{"formula": "Si(100)-(2×1), with one Cl on each dimer atom", "case": "etch step (*Ge)SiCl3 + Cl(g) → *Ge• + SiCl4(g) (Cl• breaking the last Si-Ge back bond, from the Si side; once the site has reacted with 2 Cl2; Ge in place of two of the site's Si neighbours), 1.18 nm² cell", "xc": "HSE06-D3(BJ)//r²SCAN+rVV10 with a ωB97M-V cluster correction", "remark": "not checked against measurements; includes the strain of a crowded layer; without the halogen atom's spin-orbit coupling", "E_ads of the reactant prior to reaction (more negative = stronger binding) [eV]": -0.20}
{"formula": "(0001) face of β-Si3N4 bearing 6.0 NH2 and 6.0 NH per 100 Å²", "case": "reaction N-H* + SiHCl3 → N-SiCl3* + H2 (first ligand exchange), slab area 1.50 nm² per cell", "xc": "HSE06-D3(BJ)//r²SCAN+rVV10 with a CCSD(T) cluster correction", "remark": "not checked against measurements", "E(pre-reaction complex) − E(surface) − E(gas-phase reactant) [eV]": -0.69, "energy of the separated products relative to the separated reactants [eV]": -1.19, "ΔE (separated reactants → adsorbed products, before desorption) [eV]": -1.27, "volatile by-product desorption energy [eV]": 0.07}
{"formula": "amorphous SiO2 with 4.1 OH per nm²", "case": "reaction O-H* + SiH2(NHtBu)2 → O-SiH2(NHtBu)* + tBuNH2 (first ligand exchange), 1.45 nm² cell", "xc": "ωB97M-V//r²SCAN+rVV10", "remark": "not checked against measurements; one patch of a glass that a learned potential made", "adsorption energy before reaction, E(adsorbed) − E(separated) [eV]": -1.26, "overall reaction energy, from separated reactants to separated products [eV]": -0.90, "energy of the separated products relative to the separated reactants, at the best site found [eV]": -1.33, "reaction energy ΔE, separated reactants → adsorbed products (before desorption) [eV]": -1.50, "energy of desorption of the gaseous product [eV]": 0.61}
{"formula": "adsorbate-free GaAs(001)-β2(2×4)", "case": "reaction GaCl3(g) → GaCl2* + Cl* (dissociative adsorption) at the two atoms of one dimer (bare As and bare As), upper dimer, 2.55 nm² supercell", "xc": "rev-vdW-DF2//r²SCAN+rVV10", "remark": "not checked against measurements", "adsorption energy before reaction, E(adsorbed) − E(separated) [eV]": -1.41, "reaction energy with the separated reactants as the zero of energy, to the product [eV]": -0.70}